Mo3VS6Se2 [P-6m2], neutral H interstitial, 36-atom cell
functional: r2SCAN+rVV10
cell spin magnetic moment: 1.975 Bohr magnetons
maximum local spin moment: 0.556 Bohr magnetons

GaInO3 II, chromium-for-gallium substitution, 1 in every 6 substituted
functional: DFT-r2SCAN
cell spin magnetic moment: 3 Bohr magnetons
maximum local spin moment: 2.524 Bohr magnetons

CdFr2Se2 [Ibam, No. 72], neutral hydrogen interstitial, 30-atom host supercell
functional: DFT-r2SCAN
cell spin magnetic moment: 1 Bohr magnetons

L12-ordered Pt3Co, titanium-for-platinum substitution, 1 in every 24 substituted
functional: AM05
remark: doubtful
cell spin magnetic moment: 20.35 Bohr magnetons

rock salt barium oxide, silicon-for-oxygen substitution, 3.7% Si-doped
functional: r2SCAN+D3(BJ)-ATM
cell spin magnetic moment: 2 Bohr magnetons
maximum local spin moment: 1.070 Bohr magnetons

GeO (germanium monoxide) [Pca21, No. 29], bromine-for-oxygen substitution, 1 in every 16 substituted
functional: DFT-r2SCAN
cell spin magnetic moment: 1 Bohr magnetons
maximum local spin moment: 0.246 Bohr magnetons

zinc metasilicate ilmenite, iron-for-zinc substitution, 1 in every 8 substituted
functional: PBEsol+SOC
cell spin magnetic moment: 3.998 Bohr magnetons
maximum local spin moment: 3.535 Bohr magnetons
maximum absolute local orbital moment: 0.534 Bohr magnetons

elpasolite cesium sodium lanthanum chloride, tellurium-for-chlorine substitution, 1 in every 18 substituted
functional: DFT-PBEsol
cell spin magnetic moment: 1 Bohr magnetons
maximum local spin moment: 0.430 Bohr magnetons

AcZn2PN4 [I-42m], neutral P vacancy, 32-atom cell
functional: r2SCAN+D4
cell spin magnetic moment: 5 Bohr magnetons
maximum local spin moment: 0.809 Bohr magnetons

CuF3 (copper(III) fluoride) [P6322, No. 182], neutral vacant copper site, 24-atom host supercell
functional: DFT-r2SCAN
remark: doubtful: the cells may be in different spin or electronic states, so their differences needn't come from the stated change
cell spin magnetic moment: 1 Bohr magnetons

Ag4Br3I [I-42m, No. 121], neutral vacant bromine site (site 2 of 2), 32-atom host supercell
functional: revTPSS
remark: doubtful: the moment doesn't fit the electron count, so bands are partly filled on this k-mesh
cell spin magnetic moment: 0.782 Bohr magnetons
maximum local spin moment: 0.051 Bohr magnetons

delafossite CuYO2 [R-3m, No. 166], rhodium-for-copper substitution, 1 in every 7 substituted
functional: PBEsol+SOC
remark: doubtful: the moment doesn't fit the electron count, so bands are partly filled on this k-mesh
cell spin magnetic moment: 1.895 Bohr magnetons
maximum local spin moment: 1.443 Bohr magnetons
maximum absolute local orbital moment: 0.081 Bohr magnetons

K2PbO3 (potassium plumbate) [Cmc21, No. 36], bismuth-for-lead substitution, 1 in every 6 substituted
functional: DFT-PBEsol
remark: doubtful: the moment doesn't fit the electron count, so bands are partly filled on this k-mesh
cell spin magnetic moment: 0.889 Bohr magnetons
maximum local spin moment: 0.160 Bohr magnetons

VMo3SeTe7 [P3m1, No. 156], antimony-for-tellurium substitution (site 6 of 7), 1 in every 21 substituted
functional: r2SCAN+rVV10
cell spin magnetic moment: 3.908 Bohr magnetons
maximum local spin moment: 1.491 Bohr magnetons

β-aluminum titanate, cadmium-for-aluminum substitution, 1 in every 12 substituted
functional: r2SCAN+D3(BJ)
cell spin magnetic moment: 1 Bohr magnetons
maximum local spin moment: 0.200 Bohr magnetons

kyanite (Al2SiO5), bismuth-for-silicon substitution (site 1 of 2), 1 in every 4 substituted
functional: DFT-r2SCAN
cell spin magnetic moment: 1 Bohr magnetons
maximum local spin moment: 0.247 Bohr magnetons

BiAgSrSe3 [P21/m, No. 11], hafnium-for-bismuth substitution, 1 in every 4 substituted
functional: AM05
remark: doubtful
cell spin magnetic moment: 0.287 Bohr magnetons
maximum local spin moment: 0.122 Bohr magnetons

Zn3FeY4 [P4/mmm, No. 123], neutral zinc-on-iron antisite defect, 32-atom host supercell
functional: DFT-r2SCAN
remark: doubtful
cell spin magnetic moment: 3.955 Bohr magnetons

zinc blende beryllium sulfide [F-43m, No. 216], antimony-for-beryllium substitution, 1 in every 16 substituted
functional: DFT-PBEsol
remark: doubtful: the moment doesn't fit the electron count, so bands are partly filled on this k-mesh
cell spin magnetic moment: 0.778 Bohr magnetons
maximum local spin moment: 0.110 Bohr magnetons

K2NiF4-type dicalcium silicate [I4/mmm, No. 139], bismuth-for-calcium substitution, 1 in every 18 substituted
functional: DFT-r2SCAN
cell spin magnetic moment: 1 Bohr magnetons

Zn2CdBeS4 [R3m, No. 160], neutral copper interstitial, 32-atom host supercell
functional: revM06
remark: doubtful
cell spin magnetic moment: 0.250 Bohr magnetons
maximum local spin moment: 0.034 Bohr magnetons

Ga2RaSiSe6 [P1, No. 1], neutral hydrogen interstitial, 30-atom host supercell
functional: DFT-r2SCAN
cell spin magnetic moment: 1 Bohr magnetons
maximum local spin moment: 0.342 Bohr magnetons

TiGeO4 [Pmmm, No. 47], nitrogen-for-oxygen substitution (next to 3 Ge), 12.5% N-doped
functional: r2SCAN+D3(BJ)
cell spin magnetic moment: 1 Bohr magnetons
maximum local spin moment: 0.730 Bohr magnetons

Ge2Si [P31m, No. 157], manganese-for-silicon substitution, 1 in every 12 substituted
functional: DFT-r2SCAN
remark: doubtful: the moment doesn't fit the electron count, so bands are partly filled on this k-mesh
cell spin magnetic moment: 3.5 Bohr magnetons
maximum local spin moment: 3.727 Bohr magnetons

Ruddlesden-Popper strontium orthotitanate [I4/mmm, No. 139], tantalum-for-titanium substitution, 1 in every 9 substituted
functional: DFT-PBEsol
remark: doubtful
cell spin magnetic moment: 0.097 Bohr magnetons
maximum local spin moment: 0.009 Bohr magnetons

ordered inverse spinel zinc orthotitanate, cobalt-for-zinc substitution (6-fold site), 1 in every 8 substituted
functional: r2SCAN+rVV10
cell spin magnetic moment: 3 Bohr magnetons
maximum local spin moment: 2.616 Bohr magnetons

Cd2Mg2S3Te [P3m1, No. 156], antimony-for-tellurium substitution, 1 in every 4 substituted
functional: DFT-PBEsol
remark: doubtful: the moment doesn't fit the electron count, so bands are partly filled on this k-mesh
cell spin magnetic moment: 0.556 Bohr magnetons
maximum local spin moment: 0.145 Bohr magnetons

Ti3SiO8 [P2/m, No. 10], neutral vacant titanium site (site 1 of 2), 48-atom host supercell
functional: DFT-PBEsol
remark: doubtful: the moment doesn't fit the electron count, so bands are partly filled on this k-mesh
cell spin magnetic moment: 2.407 Bohr magnetons
maximum local spin moment: 0.532 Bohr magnetons

La2SiO5 [P21/c], V substituting for Si, 1 in 4
functional: r2SCAN+rVV10
cell spin magnetic moment: 1 Bohr magnetons
maximum local spin moment: 0.713 Bohr magnetons

CuPdMgO4 [Imma, No. 74], neutral vacant palladium site, 28-atom host supercell
functional: vdW-DF
remark: doubtful: the moment doesn't fit the electron count, so bands are partly filled on this k-mesh
cell spin magnetic moment: 7.464 Bohr magnetons
maximum local spin moment: 0.802 Bohr magnetons

In2Te5 (diindium pentatelluride) [P1, No. 1], carbon-for-indium substitution (site 2 of 2), 1 in every 8 substituted
functional: r2SCAN+D3(BJ)
remark: doubtful
cell spin magnetic moment: 0.333 Bohr magnetons
maximum local spin moment: 0.049 Bohr magnetons

Mg3Zn5S5Te3 [P3m1], neutral Zn vacancy (site 3 of 5), 48-atom cell
functional: DFT-r2SCAN
remark: doubtful: the moment doesn't fit the electron count, so bands are partly filled on this k-mesh
cell spin magnetic moment: 0.878 Bohr magnetons
maximum local spin moment: 0.216 Bohr magnetons